formula, system, theory, remark, absolute IR intensity A per cell (E-field perpendicular to the surface) [km/mol]
amorphous SiO2 with 4.1 OH per nm², "band of the Si-O stretch of OH bonded to Si (mixed with the bend of OH bonded to Si; motion of the slab's own bonds; the highest in wavenumber of 3 such; one mode per cell) at the reacting site after the step O-H* + SiMe3Cl → O-SiMe3* + HCl, 1.5 nm² cell", r2SCAN+rVV10, "not checked against measurements; one small patch, and a learned potential made the glass; the product may have lower forms", 0.1